First-principles data

Task: estimate the r2SCAN on HSE06 geometries result for Al_Si–C_N in beta-silicon nitride (charge +1, spin 1/2, on the N site with 3 Si at a mean 1.73 Å, about C1 symmetry, nucleus: Si with 4 N at 1.70 to 1.90 Å, 2.72 Å from the atom with the most spin).
Answer: net spin within the atom's Voronoi cell 0.009 electrons

Task: estimate the harmonic transition-state theory on RPBE//rev-vdW-DF2 result for the reaction CHNH2* → NH2* + CH* on Co/Si-terminated CoSi(100).
Answer: log₁₀ of the forward rate constant k_f (s⁻¹) at 200 °C -0.7, log₁₀ of the forward rate constant k_f (s⁻¹) at 300 °C 1.8, log₁₀ of the forward rate constant k_f (s⁻¹) at 400 °C 3.6 and log10 of the reverse rate constant in s⁻¹ at 300 °C, per site at unit coverages -1.6

Task: estimate the DD-r2SCAN result for Al_C in cubic diamond (carbon) (lowest-energy structure taken separately for each charge).
Answer: transition level ε(+/0) measured from the VBM 0.16 eV, pressure coefficient of the (+1/0) transition level relative to the valence band maximum 0 meV/GPa and pressure derivative of the (+1/0) level depth below the conduction-band minimum 5 meV/GPa

Task: estimate the DFT (r2SCAN) result for an isolated [110] wire in vacuum, 0.63 nm in diameter, of niobium (Im-3m, no. 229) (8-atom repeat unit) (remark: not checked against measurements).
Answer: E − E_bulk per atom at 0 K 1.819 eV atom⁻¹ and effective surface energy γ_eff at 0 K (excess energy per nominal area) 2.51 J/m²

Task: estimate the PBE0-D3(BJ)/SMD//B3LYP-D4 result for the reaction Br2 + S(GeH3)(GeH2OH) → SBr(GeH3) + GeH2Br(OH) in aqueous solution (in pure water, 1 M undissociated molecules, continuum solvation only) (remark: checked against only a few measurements).
Answer: G(products) − G(reactants) at 25 °C -72.3 kJ/mol

Task: estimate the r2SCAN+rVV10 with HSE06 band edges result for O_i in rhombohedral indium monoselenide (each chemical potential set to the energy per atom of the pure element) (remark: a lower state may be missing; not checked against measurements).
Answer: formation energy ΔE_f with the Fermi level at the center of the bandgap -1.83 eV and stable charge state q at midgap E_F 0.00 e

Q: What does rev-vdW-DF2 give for AlBr2I* → AlBrI* + Br* on the Al-terminated Al3Ti(110) surface (remark: this method puts whole depositions too far uphill)?
A: The ΔE_rxn (species adsorbed separately) is 0.05 eV.

Task: estimate the r2SCAN+rVV10 with HSE06 band edges + a hydrogenic model with r2SCAN's band mass result for Zn_In in zinc-blende indium arsenide (F-43m, no. 216) (remark: spin-orbit coupling matters here, and is left out; this method missed its lab check).
Answer: transition level ε(0/-) measured from the VBM 0.02 eV and transition level ε(0/-) measured down from the CBM 0.40 eV
In the lab, InAs (F-43m) shows a defect level above the valence band of 10 meV (for Zn, acceptor).